DFT results

a rearranged form of bare monoclinic ZrO2(001), after replacing 8.4 O per nm² by S, 1.07 nm² cell
functional: r2SCAN+rVV10
remark: a rebuilt layer, which a real surface needn't reach; from a provisional projection
mean ICOHP for S-Zr pairs where the added S binds to 3 Zr: -3.55 eV
mean S-Zr bond order (ICOBI) for added S bonded to 3 Zr: 0.67